{"formula": "BiLaO₆Ti₂", "sg": "R32, No. 155", "case": "+0.8% isotropic strain within the (0001) plane", "xc": "SCAN", "density of states within about 0.2 eV of the Fermi level [states/eV per atom]": 0.357}
{"formula": "Cu₂GaIr", "sg": "Fm3̄m, No. 225", "case": "pressure: 10 GPa", "xc": "TPSS", "density of states within about 0.2 eV of the Fermi level [states/eV per atom]": 0.423, "mean Fermi velocity [10⁵ m/s]": 7.141}
{"formula": "Ag₃AuGaIn₃", "sg": "Amm2, No. 38", "xc": "DFT-PBE", "density of states within about 0.2 eV of the Fermi level [states/eV per atom]": 0.324}
{"formula": "Nb3Ta3PtAl", "sg": "R3", "case": "+0.75% biaxial strain in the (0001) plane", "xc": "DFT (r2SCAN)", "density of states within about 0.2 eV of the Fermi level [states/eV per atom]": 1.214, "energy relative to the unstrained cell [meV/atom]": 1.699, "mean in-plane stress, positive in tension [GPa]": 2.241}